Calculated properties

formula & case & method & remark & result \\
\hline
K atom occupying an Ta site in amorphous Ni50Ta50 & site-averaged & RPBE on r2SCAN geometries & not checked against measurements; a learned potential made the glass; only 2 sites gave a value & E_sub (vs. bulk K and bulk Ta) 5.60 eV \\
amorphous ternary oxide containing indium and gallium in a mole ratio of 3 to 1 & O atom (neighbours In at 2.12 Å (which has 5 O), In at 2.22 Å (6 O), In at 2.26 Å (6 O), In at 2.26 Å (6 O); 2.33 Å from the defect) at an O vacancy (charge +2; the missing O was bonded to 2 In and 1 Ga; nearest metals Ga at 2.3 Å, In at 2.5 Å, In at 2.5 Å, Ga at 2.6 Å and In at 2.9 Å), 1 eV smearing, energy calibration from the experimental ZnO peak position & r2SCAN with a full core hole & such values missed their lab check; a learned potential made the glass & O K-edge onset energy (σ = 0.25 Mb) 531.72 eV; O K-edge absorption centroid position in the 528–548 eV window 538.08 eV; E_peak (O K-edge XAS, peak 1 of 2) 533.8 eV; energy position of oxygen K-edge XANES peak 2 of 2 539.0 eV \\